First-principles data

O3 Ti1 Tl2 in No. 63 by PBE → V/N 21.0 Å^3/atom
Mg3Hf2Ta2S8 in Cm by PBEsol → total magnetic moment per atom 0.00 μ_B/atom
alpha-Sr2CrO4 in No. 139 by PBE+U (remark: without LO-TO splitting) → highest optical phonon frequency at Γ 738 cm-1
Au1 La1 Sb2 in No. 129 by r2SCAN → incompressibility 69 GPa